DFT results

Pt (111) on a Sc2O3 (110) substrate was studied in r2SCAN+rVV10, where its vertical distance across the interface equals 2.06 angstrom.
Rh(111) on ZnGa2O4(001) (spinel structure) was studied in r2SCAN+rVV10, where its vertical distance across the interface equals 1.74 angstrom.
Sn (100) on a SnO2 (100) substrate was studied in r2SCAN+rVV10, where its vertical distance across the interface equals 2.17 angstrom.
Within r2SCAN+rVV10, Ni (001) on a Ca-terminated CaZrO3 (010) substrate is found to have a vertical distance across the interface of 2.20 angstrom.
Ni (001) on a baddeleyite-type HfO2 (111) substrate was studied in r2SCAN+rVV10, where its vertical distance across the interface equals 1.71 angstrom.
Mo (110) on a Li3PO4 (010) substrate was studied in r2SCAN+rVV10, where its vertical distance across the interface equals 2.45 angstrom.
Within r2SCAN+rVV10, Ta (110) on a corundum-type Al2O3 (11−20) substrate is found to have a vertical distance across the interface of 1.54 angstrom.
Within r2SCAN+rVV10, Rh(001) on HfO2(001) (tetragonal zirconia structure) is found to have a vertical distance across the interface of 1.71 angstrom.
Within r2SCAN+rVV10, Tl (0001) on a Na2O (111) substrate is found to have a vertical distance across the interface of 2.71 angstrom.
Within r2SCAN+rVV10, In(101) on SiO2(0001) (quartz structure) is found to have a vertical distance across the interface of 3.46 angstrom.
Au(111) on TiO2(101) (rutile structure) was studied in r2SCAN+rVV10, where its vertical distance across the interface equals 2.36 angstrom.
Re(0001) on Al2O3(0001) (corundum structure) was studied in r2SCAN+rVV10, where its vertical distance across the interface equals 2.38 angstrom.